Within rSCAN, ZrTiMo2N2 (Pm, no. 6) is found to have a density of electronic states g(E) within roughly 0.2 eV on either side of the Fermi level of 0.532 states/eV per atom.
ZrCoGa5 (P4/mmm, no. 123) was studied in HSE03, where its density of electronic states g(E) within roughly 0.2 eV on either side of the Fermi level equals 0.320 states/eV per atom.
Within r2SCAN+SOC, LuCoIrGe2 (I-4m2, no. 119) (under biaxial strain of +0.75% in the (001) plane) is found to have a density of electronic states g(E) within roughly 0.2 eV on either side of the Fermi level of 0.378 states/eV per atom, an energy difference ΔE with respect to the unstrained lattice of 1.562 meV atom⁻¹ and a mean biaxial stress (tension positive) of 1.969 GPa.
Within AM05, HfPt2Ag (I4/mmm) is found to have a density of electronic states g(E) within roughly 0.2 eV on either side of the Fermi level of 0.331 states/eV per atom and an average v_F of 6.210 10⁵ m/s.
Within MS-PBEl, Mn2CoSn (F-43m, no. 216) (under biaxial strain of +1% in the (111) plane) is found to have a density of electronic states g(E) within roughly 0.2 eV on either side of the Fermi level of 0.582 states/eV per atom, an average v_F of 3.598 10⁵ m/s, an energy difference ΔE with respect to the unstrained lattice of 1.377 meV atom⁻¹ and a mean biaxial stress (tension positive) of 2.256 GPa.
HfSeTe (P3m1, no. 156) (at 6 gigapascals) was studied in HSE06+D3(BJ), where its density of electronic states g(E) within roughly 0.2 eV on either side of the Fermi level equals 0.199 states/eV per atom.
cubic CsHgCl3 (Pm-3m) was studied in PBEsol, where its density of electronic states g(E) within roughly 0.2 eV on either side of the Fermi level equals 0.134 states/eV per atom.
Within HSE03, Hf2Zr2CN3 (P-3m1, no. 164) is found to have a density of electronic states g(E) within roughly 0.2 eV on either side of the Fermi level of 0.222 states/eV per atom.